First-principles data

| crystal | space group | system | theory | remark | highest zone-center phonon frequency [cm-1] |
|---|---|---|---|---|---|
| Sr2TiNbO6 | I4/m | - | MACE-MPA-0 (machine-learned potential) | without LO-TO splitting | 704 |
| SrGe4Se4S | Immm | - | PET-OMat-S (machine-learned potential) | without LO-TO splitting | 263 |
| Ru4PtNi | P3m1, no. 156 | - | PET-OMat-S (machine-learned potential) | without LO-TO splitting | 273 |
| CuCoSn4 | I422, no. 97 | - | PET-OMat-S (machine-learned potential) | without LO-TO splitting | 169 |
| C20H8N2S4 | P2_1, no. 4 | P = 6 GPa | PET-OMAD-S+D3(BJ) (machine-learned potential) | without LO-TO splitting | 3200 |
| In2Al6As7Sb | P3m1, no. 156 | - | GFN1-xTB (tight binding) | without LO-TO splitting | 369 |
| ZnCu2Al2S6 | P1, no. 1 | - | PET-OMat-S (machine-learned potential) | without LO-TO splitting | 429 |
| TiWO4 | C2/m | - | CHGNet 0.3.0 (machine-learned potential) | without LO-TO splitting | 617 |
| Rh7Li | Fm-3m, no. 225 | - | HSE06 | without LO-TO splitting | 407 |
| La2NOCl | P3m1, no. 156 | - | r²SCAN | without LO-TO splitting | 509 |
| CaBePH | P3m1, no. 156 | - | SevenNet-0 (machine-learned potential) | without LO-TO splitting | 1368 |
| KBaSb | F-43m | - | PET-MAD-S 1.6+D3(BJ) (machine-learned potential) | without LO-TO splitting | 126 |
| Na2NiH4 | I4/mmm, no. 139 | - | HSE06 | without LO-TO splitting | 1506 |
| In2CuAu3Sn3 | P3m1 | - | PBEsol | without LO-TO splitting | 169 |
| BaSrCo4C4 | I422, no. 97 | - | PBEsol | without LO-TO splitting | 921 |
| Cu2BiBSe4 | Ama2, no. 40 | - | PET-OMat-S (machine-learned potential) | without LO-TO splitting | 531 |
| Li2AlGaSSe3 | P1, no. 1 | - | MACE-MPA-0 (machine-learned potential) | without LO-TO splitting | 383 |
| KSbBr4 | C2/m, no. 12 | - | SevenNet-0+D3(BJ) (machine-learned potential) | without LO-TO splitting | 150 |
| SrPdIrAl5 | Imm2 | - | HSE06 | without LO-TO splitting | 458 |
| LiAu4Sn | F-43m, no. 216 | - | PET-OMat-S (machine-learned potential) | without LO-TO splitting | 206 |
| Ni4Ag3In3 | P2/m | - | PBEsol | without LO-TO splitting | 238 |
| PdNi2Sn | P4/mmm, no. 123 | - | PET-OMat-S (machine-learned potential) | without LO-TO splitting | 236 |
| RhNiAgAl3 | Amm2, no. 38 | - | MACE-MPA-0 (machine-learned potential) | without LO-TO splitting | 314 |
| In2F3 | C2/m, no. 12 | - | PBEsol | without LO-TO splitting | 372 |